DFT results

## Ge2 Rb2 Se5 (I-42m, No. 121)
r2SCAN+rVV10 results
modulus of rigidity (G): 7 GPa
Young's modulus: 18 GPa

## Al2N3H3 (Cmc21)
r²SCAN results
modulus of rigidity (G): 51 GPa
Young's modulus: 121 GPa

## C2 Hg2 Zr3 (R-3m, No. 166)
r²SCAN results
modulus of rigidity (G): 55 GPa
Young's modulus: 144 GPa

## C4 Ru1 Sc3 (Immm, No. 71)
r²SCAN results
modulus of rigidity (G): 120 GPa
Young's modulus: 299 GPa

## Ac1 Ir2 Si2 (P21/c, No. 14)
r²SCAN results
modulus of rigidity (G): 47 GPa
Young's modulus: 127 GPa

## Co2 Mn2 Ni1 Rh1 Sn2 (R3m, No. 160)
r²SCAN results
modulus of rigidity (G): 80 GPa
Young's modulus: 207 GPa

## Os3AsP5 (Pmn21)
r2SCAN+rVV10 results
modulus of rigidity (G): 166 GPa
Young's modulus: 397 GPa

## Co15 Cu7 Ge1 Pt5 (P-3m1, No. 164)
r²SCAN results
modulus of rigidity (G): 76 GPa
Young's modulus: 201 GPa

## B4 C2 La1 Th1 (R-3m, No. 166)
r²SCAN results
modulus of rigidity (G): 118 GPa
Young's modulus: 284 GPa

## Ta3Co20B6 (Fm-3m)
r²SCAN results
modulus of rigidity (G): 126 GPa
Young's modulus: 326 GPa

## Cu2Fe3S10 (P1)
r²SCAN results
modulus of rigidity (G): 87 GPa
Young's modulus: 209 GPa

## As4 S2 Sc5 (C2/m, No. 12)
r²SCAN results
modulus of rigidity (G): 44 GPa
Young's modulus: 109 GPa